DFT results

compound & symmetry & case & theory & remark & result \\
\hline
gas-phase abstraction Ir(acac)(CO)2 + CH3 → Ir(CH3C(O)CHC(CH2)O)(CO)2 + CH4 & - & acac: acetylacetonate & PBE0-D3(BJ)//ωB97X-D3(BJ) & the same calculation in ωB97M-V missed its lab check on transition metals' reaction enthalpies & enthalpy change of the reaction at 298 K -47.6 kJ mol⁻¹ \\
clean p(2×2)-reconstructed Ge(100) surface with asymmetric (buckled) dimers after uptake of 12.5 Br atoms/nm² & - & reaction Br(g) → Br(surface), surface unit cell of 1.28 nm² & rev-vdW-DF2//r2SCAN+rVV10 & r2SCAN+rVV10 missed its lab check on metals; a rebuilt layer, which a real surface needn't reach & mean ΔE_rxn from zero up to this coverage -2.56 eV \\
Cu/Cu(111), single adatom at a B-type step with alternating Cu and Ta edge atoms & - & - & transition-state theory on RPBE with r2SCAN+rVV10's prefactor & the same calculation in r2SCAN+rVV10 missed its lab check on barriers; the adatom is metastable, as it's lower once it enters or rearranges the surface; the added element's arrangement is assumed; the prefactor is assumed, and may be tenfold off & push-out rate per path for descending the step at 25 °C 8.5e+10 s⁻¹ \\
InGaZnO4 (amorphous) & - & O atom (neighbours Ga at 1.87 Å (which has 4 O), Zn at 1.93 Å (4 O), In at 2.08 Å (5 O); 2.76 Å from the defect) at an O vacancy (charge +2; the missing O was bonded to 2 In and 1 Zn; nearest metals Zn at 2.0 Å, In at 2.1 Å, In at 2.3 Å, Zn at 2.7 Å and Zn at 3.1 Å), broadening of 1 eV, energy axis shifted so the ZnO peak matches experiment & r2SCAN with half a core hole & not checked against measurements; a learned potential made the glass & O K-edge XAS peak cross-section (1st of 2 peaks) 1.24 Mb; maximum cross-section σ_max of O K-edge absorption peak 2 of 2 0.58 Mb \\
baddeleyite-type HfO2 & - & H–Mg defect pair (H_i–Mg_Hf), charge -1, C1 symmetry, atom: the defect's H, with 1 O, 1 Mg and 1 Hf as neighbours & DFT (r2SCAN) & - & d(H···O) to the closest acceptor that O–H points towards 1.72 Å; O···O separation in the O–H···O contact with the nearest acceptor that the bond faces 2.6 Å; angle at H between the donor O and the nearest acceptor (O) that the O-H group faces 146 degrees \\
In-Ga-Zn oxide (amorphous, 4:1:1 metal atomic ratio) & - & In atom (bonded to 5 O; to 6 O without the defect; 3.75 Å from the defect) at interstitial H (charge -1; as H on metal; nearest metals In at 1.8 Å, In at 1.9 Å, Zn at 3.1 Å, In at 3.3 Å and Ga at 3.3 Å) & DFT (r2SCAN) & not checked against measurements; a learned potential made the glass; usually not the lowest form at this charge; without the cell's charged background, about 0.2 eV higher per unit of positive charge; with the core hole its sign may differ & initial-state ΔBE(In 1s) vs. the In mean in the defect-free film 0.00 eV; initial-state In 1s core-level binding energy shift relative to the same atom in the defect-free structure -0.09 eV \\
O at an interstitial site in amorphous In-Ga oxide (In:Ga = 1:1 at. ratio) & - & site average & hybrid DFT (HSE06) & a learned potential made the glass; not checked against measurements, and a related check on crystals missed & (2-/0) charge transition level above the VBM 1.71 eV \\
Co & #194 & free-standing 0.45 nm diameter [0001] nanowire, 6 atoms per period & r2SCAN on rescaled PBEsol geometries & a lower magnetic state may have been missed & largest atomic moment, m_max 2.09 μB; signed sum of atomic magnetic moments in the 6-atom cell 12.54 μB \\
Ru & #194 & O-O pair (interstitial O), 96-site cell, pair separation 1.95 Å, 3 common host neighbours, 4 Ru neighbours for each O & RPBE on rescaled r2SCAN geometries & not checked against measurements; the interaction reaches far, so further shells and periodic images may matter & binding energy (positive for attraction) -2.026 eV \\
monoclinic (P21/c) Hf0.5Zr0.5O2 with Mn on 3.12% of the cation sites and compensating vacancies on 1.56% of the O sites & - & stress-free, one quasi-random Zr16Hf15MnO63 cell & r2SCAN+rVV10 & - & average dynamical charge of Mn, Born (transverse) 2.42 e; average dynamical charge of Hf, Born (transverse) 5.16 e; average dynamical charge of Zr, Born (transverse) 5.24 e; average dynamical charge of O, Born (transverse) -2.60 e \\
BaPtSi & #198 & r²SCAN geometry & PBEsol + Boltzmann transport with a constant relaxation time & the same calculation in r2SCAN missed its lab check on Hall coefficients for a constant mean free path & ordinary Hall coefficient for ω_cτ ≪ 1 at 295 K (R_H < 0 for electrons) 13.6 ×10⁻¹⁰ m³/C \\
[Sb(NH2OH)(OH)3](aq) & - & seesaw, singlet, ligand bound by 1 amine N, protonated at O on N; ligand, in any protonation state: hydroxylamine & B3LYP-D4/C-PCM with 12 explicit outer waters & - & mean coordination bond length ⟨Sb–N(amine)⟩ 2.685 Å; mean Sb–O(hydroxido) bond length 2.042 Å; total number of HBs donated to the outer solvating waters 3; total number of HBs accepted from the outer solvating waters 5 \\